Simulation summary

| Formula | Symmetry | Theory | Heat of formation [eV/atom] | measured |
|---|---|---|---|---|
| Hg3Tl6SeS2 | C2/m | r2SCAN+rVV10 | -0.26 | - |
| monoclinic WCuBa2O6 | C2/m | r²SCAN | -2.48 | - |
| monoclinic TaSn2Na3Se6 | C2/m | r2SCAN+rVV10 | -0.94 | - |
| trigonal NiNaCsH6 | P312 | r²SCAN | -0.20 | - |
| Ti2NiPt | P4/mmm | r²SCAN | -0.67 | - |
| tetragonal Ag5LuF8 | I-4 | r²SCAN | -2.08 | - |
| orthorhombic ZnHgCsF6 | Imma | r²SCAN | -2.13 | - |
| Ni4Pt3 | I4/mmm | r²SCAN | -0.06 | - |
| Zr2InN | R-3m | r²SCAN | -1.19 | - |
| Mn3Te4 | C2/m | r²SCAN | -0.47 | - |
| PbO2 | I4/m | r²SCAN | -0.89 | PbO2 (plattnerite, P42/mnm): formation enthalpy = -277.4 kJ/mol (298.15 K) |
| monoclinic NpCa2RbBr8 | P2/m | r2SCAN+rVV10 | -2.07 | - |
| monoclinic Zr5MgP6 | C2/m | r²SCAN | -1.39 | - |
| monoclinic Ir3Ca2Si5 | C2/c | r²SCAN | -0.86 | - |
| monoclinic N2H8Ge7O15 | C2/c | r²SCAN | -1.38 | - |
| triclinic PuPbLi2Cl8 | P-1 | r2SCAN+U | -1.85 | - |
| CoVI6 | C2/m | r2SCAN+U+rVV10 | -0.30 | - |
| tetragonal In2Cu4MnTi | P4/mmm | r²SCAN | -0.10 | - |
| monoclinic TcInSr2O6 | P2_1/c | r²SCAN | -2.37 | - |
| tetragonal InRu5Sc2B2 | P4/mbm | r²SCAN | -0.50 | - |
| trigonal PdLaSbO6 | P-31c | r²SCAN | -1.91 | - |
| tetragonal PtNiSbO6 | P4_2nm | r2SCAN+U | -1.16 | - |
| Zr2FeIr | P4/mmm | r²SCAN | -0.53 | - |
| tetragonal BiZnLaO | P4/nmm | r²SCAN | -1.82 | - |